formula & space group & method & result \\
\hline
CoCaF5 & C2/c & r2SCAN+U & elastic stiffness C46 -10.8 GPa \\
InAgZr4 & Cmmm & r2SCAN & elastic stiffness C44 52.5 GPa; elastic stiffness C55 44.1 GPa; elastic stiffness C66 51.6 GPa \\